r2SCAN gives a Zn atom (bonded to 4 O at 1.93 to 2.13 Å) in InGaZnO4 in the amorphous phase (pristine, quenched model 4) (remark: such values missed their lab check; a learned potential made the glass) a C_Q (e²qQ/h) of ⁶⁷Zn of 23.4 MHz and an EFG tensor asymmetry of 0.41.
HSE06 on r2SCAN geometries predicts that a Zn atom (bonded to 4 O; 2.98 Å from the defect) at interstitial H (charge -1; as a hydroxyl; nearest metals Zn at 2.0 Å, Zn at 2.2 Å, Zn at 2.6 Å, In at 2.6 Å and Zn at 2.7 Å) in amorphous In-Zn oxide (In:Zn = 1:3) (remark: such values missed their lab check; a learned potential made the glass; it may ionize in a larger cell; metals trap two of the electrons, and in HSE06 such forms are almost never as stable as charge +1) has a C_Q (e²qQ/h) of ⁶⁷Zn of 33.2 MHz.
LAK on r2SCAN geometries predicts that a Zn atom (bonded to 4 O; 3.35 Å from the defect) at an O vacancy (charge +2; the missing O was bonded to 2 Ga and 1 Zn; nearest metals Ga at 1.7 Å, Zn at 1.9 Å, Ga at 1.9 Å, Zn at 3.3 Å and In at 3.3 Å) in amorphous In-Ga-Zn oxide (In:Ga:Zn = 1:1:2) (remark: such values missed their lab check; a learned potential made the glass; the structure isn't a minimum in HSE06; includes a lasting rearrangement of the glass) has a C_Q (e²qQ/h) of ⁶⁷Zn of 30.2 MHz.
HSE06 on r2SCAN geometries predicts that a Zn atom (bonded to 4 O; 2.52 Å from the defect) at interstitial H (charge +1; as a hydroxyl; nearest metals Zn at 2.4 Å, Zn at 2.5 Å, Zn at 2.5 Å, Zn at 2.6 Å and Zn at 2.6 Å) in Ga-Zn-O in the amorphous phase (Ga:Zn at. ratio 1:5) (remark: such values missed their lab check; a learned potential made the glass; the sign means little, as η is near 1) has a C_Q (e²qQ/h) of ⁶⁷Zn of -26.6 MHz.